Computed values

According to r2SCAN+rVV10//rev-vdW-DF2, the reaction Ru(EtCp)2* + H* → Ru(EtCp)* + EtCpH* on Ru(0001) precovered with 5.0 H per nm² (1.59 nm² cell, EtCpH: 1-ethylcyclopentadiene) (remark: the same calculation in rev-vdW-DF2 missed its lab check on clean surfaces' barriers; the search may have missed a lower arrangement of the layer; the clean surface's value is doubtful; only an estimate, as no saddle converged; the clean surface's cell may differ in width; it binds differently on the clean surface) has an energy of the transition state less that on the clean surface, both relative to the gas of 0.58 eV. According to r2SCAN+rVV10//rev-vdW-DF2, the reaction MoO2(acac)2* → MoO(acac)2* + O* on Mo(110) precovered with 9.1 H per nm² (1.75 nm² cell, acac: acetylacetonate) (remark: the same calculation in rev-vdW-DF2 missed its lab check on clean surfaces' barriers; the barrier may be too high, as the path starts above the reactants' lowest state; only an estimate, as no saddle converged; it binds differently on the clean surface) has an energy of the transition state less that on the clean surface, both relative to the gas of 0.88 eV. According to RPBE//rev-vdW-DF2, the reaction Rh(C2H4)2(Cp)* → Rh(C2H4)(Cp)* + C2H4* on Rh(111) precovered with 10.2 O per nm² (supercell area of 1.57 nm²) (remark: it binds differently on the clean surface) has an energy of the transition state less that on the clean surface, both relative to the gas of -0.82 eV. At the rev-vdW-DF2 level, the reaction Ir(EtCp)(chd)* → Ir(cyclo[C(CHCH3)CHCHCHCH])(chd)* + H* on Ir(211) precovered with 7.7 O per nm² (1.82 nm² cell, chd: 1,3-cyclohexadiene) (remark: this method missed its lab check on clean surfaces' barriers; DFT didn't follow the whole path; it binds differently on the clean surface; the clean surface's value is doubtful) shows an energy of the transition state less that on the clean surface, both relative to the gas of 3.35 eV.